Simulation summary

formula, symmetry, functional, result, experiment
half-Heusler NbIrSn, -, "PBEsol, fully quasi-harmonic", mean linear thermal expansion at 300 K in the full quasi-harmonic approximation by PBEsol 6.1 10⁻⁶/K, -
ScZr₂C₃, "P-3m1, no. 164", GGA-PBEsol, "mean linear thermal expansion at 300 K in the full quasi-harmonic approximation by PBEsol 6.4 10⁻⁶/K; share of the other modes' expansion at 300 K that stiffening modes cancel, by PBEsol 0.0 %", -
Pd₃TlH, "Pm-3m, no. 221", GGA-PBEsol, "mean linear thermal expansion at 300 K in the full quasi-harmonic approximation by PBEsol 19.9 10⁻⁶/K; share of the other modes' expansion at 300 K that stiffening modes cancel, by PBEsol 0.0 %", -
LaB₂C₂, "P4/mbm, no. 127", "PBEsol, fully quasi-harmonic", mean linear thermal expansion at 300 K in the full quasi-harmonic approximation by PBEsol 5.4 10⁻⁶/K, -
MgPd₆BBi, "P4₂/mmc, no. 131", GGA-PBEsol, "mean linear thermal expansion at 300 K in the full quasi-harmonic approximation by PBEsol 12.8 10⁻⁶/K; share of the other modes' expansion at 300 K that stiffening modes cancel, by PBEsol 0.0 %", -
LiMoZn₆, "Fm-3m, no. 225", GGA-PBEsol, "mean linear thermal expansion at 300 K in the full quasi-harmonic approximation by PBEsol 14.7 10⁻⁶/K; share of the other modes' expansion at 300 K that stiffening modes cancel, by PBEsol 0.0 %; mismatch with 21 × 10⁻⁶/K of the mean linear thermal expansion at 300 K by PBEsol 7.3 10⁻⁶/K", -
CdSnSb₂, "P-4m2, no. 115", GGA-PBEsol, "mean linear thermal expansion at 300 K in the full quasi-harmonic approximation by PBEsol 5.7 10⁻⁶/K; share of the other modes' expansion at 300 K that stiffening modes cancel, by PBEsol 42 %", -
B2 TbMg, -, GGA-PBEsol, mean linear thermal expansion at 300 K in the full quasi-harmonic approximation by PBEsol 15.8 10⁻⁶/K; adiabatic warming under pressure at 300 K by PBEsol 8.7 K/GPa, -
HoCuAgIn, P4/nmm, GGA-PBEsol, "mean linear thermal expansion at 300 K in the full quasi-harmonic approximation by PBEsol 18.3 10⁻⁶/K; share of the other modes' expansion at 300 K that stiffening modes cancel, by PBEsol 0.0 %; mismatch with 21 × 10⁻⁶/K of the mean linear thermal expansion at 300 K by PBEsol 4.6 10⁻⁶/K", -
LuNiCd₇, "Cmcm, no. 63", GGA-PBEsol, "mean linear thermal expansion at 300 K in the full quasi-harmonic approximation by PBEsol 27.4 10⁻⁶/K; share of the other modes' expansion at 300 K that stiffening modes cancel, by PBEsol 0.0 %; mismatch with 21 × 10⁻⁶/K of the mean linear thermal expansion at 300 K by PBEsol 0.8 10⁻⁶/K", -
Zr₅AlSb₃, "P6₃/mcm, no. 193", GGA-PBEsol, "mean linear thermal expansion at 300 K in the full quasi-harmonic approximation by PBEsol 9.4 10⁻⁶/K; share of the other modes' expansion at 300 K that stiffening modes cancel, by PBEsol 0.0 %", -
Th₅SiSb₃, "P6₃/mcm, no. 193", GGA-PBEsol, "mean linear thermal expansion at 300 K in the full quasi-harmonic approximation by PBEsol 9.1 10⁻⁶/K; share of the other modes' expansion at 300 K that stiffening modes cancel, by PBEsol 0.0 %; mismatch with 8 × 10⁻⁶/K of the mean linear thermal expansion from 300 to 1000 K by PBEsol 1.0 10⁻⁶/K", -
ThCr2B6, Immm, GGA-PBEsol, "mean linear thermal expansion at 300 K in the full quasi-harmonic approximation by PBEsol 5.5 10⁻⁶/K; share of the other modes' expansion at 300 K that stiffening modes cancel, by PBEsol 0.0 %", -
TmPd2Si2, I4/mmm, GGA-PBEsol, mean linear thermal expansion at 300 K in the full quasi-harmonic approximation by PBEsol 12.0 10⁻⁶/K, -
SmZn₂Ge₂, "I4/mmm, no. 139", GGA-PBEsol, "mean linear thermal expansion at 300 K in the full quasi-harmonic approximation by PBEsol 19.1 10⁻⁶/K; share of the other modes' expansion at 300 K that stiffening modes cancel, by PBEsol 0.0 %", -
hexagonal zirconium(II) oxide, -, "PBEsol, fully quasi-harmonic", mean linear thermal expansion at 300 K in the full quasi-harmonic approximation by PBEsol 6.6 10⁻⁶/K, -
SrGd₂B₂N₄, "Immm, no. 71", GGA-PBEsol, "mean linear thermal expansion at 300 K in the full quasi-harmonic approximation by PBEsol 10.1 10⁻⁶/K; share of the positive part of the expansion at 300 K that modes with a negative Grüneisen parameter cancel, by PBEsol 0.0 %", -
Ru₂Be₃, "P4/mbm, no. 127", GGA-PBEsol, "mean linear thermal expansion at 300 K in the full quasi-harmonic approximation by PBEsol 8.0 10⁻⁶/K; share of the other modes' expansion at 300 K that stiffening modes cancel, by PBEsol 0.0 %", -
B2 ScAg, -, "PBEsol, fully quasi-harmonic", mean linear thermal expansion at 300 K in the full quasi-harmonic approximation by PBEsol 15.0 10⁻⁶/K, -
NaEr₂Hg₆, "P6/mmm, no. 191", GGA-PBEsol, "mean linear thermal expansion at 300 K in the full quasi-harmonic approximation by PBEsol 35.0 10⁻⁶/K; share of the other modes' expansion at 300 K that stiffening modes cancel, by PBEsol 0.0 %", -
LaYB₄C₄, "P4/m, no. 83", GGA-PBEsol, "mean linear thermal expansion at 300 K in the full quasi-harmonic approximation by PBEsol 6.0 10⁻⁶/K; share of the other modes' expansion at 300 K that stiffening modes cancel, by PBEsol 0.0 %", -
CuGaGe₂P₄, "I-4, no. 82", GGA-PBEsol, "mean linear thermal expansion at 300 K in the full quasi-harmonic approximation by PBEsol 6.0 10⁻⁶/K; share of the other modes' expansion at 300 K that stiffening modes cancel, by PBEsol 10 %", -
tetragonal palladous oxide, -, "PBEsol, fully quasi-harmonic", mean linear thermal expansion at 300 K in the full quasi-harmonic approximation by PBEsol 6.0 10⁻⁶/K, "linear thermal expansion coefficient 6.7 10⁻⁶/K (tetragonal, along a, 293 to 1023 K)"
rock-salt zirconium monophosphide, -, "PBEsol, fully quasi-harmonic", mean linear thermal expansion at 300 K in the full quasi-harmonic approximation by PBEsol 8.9 10⁻⁶/K, -